[GGA-PBEsol] HfZr4C4 (space group I4/m, no. 87), neutral C monovacancy (V_C), cell size N_atoms = 36: density of states within about 0.4 eV of the Fermi level = 0.344 states/eV per atom
[HSE] HgGa2Se3Te (space group P1), In substituting for Hg, 1 in 5: calculated widest gap near the Fermi level = 1.473 eV, calculated gap between filled and empty levels = 0.000 eV
[HSE] (10-11)-oriented D019 WIr3 surface, thickness t = 9.7 Å (remark: doubtful): density of states within about 0.2 eV of the Fermi level = 0.571 states/eV per atom
[r²SCAN] LaY5N6 (space group C2/m, no. 12), Sc-for-Y substitution (Sc_Y) (site 2 of 3), 1 in every 20 substituted: substitution energy = 0.2 eV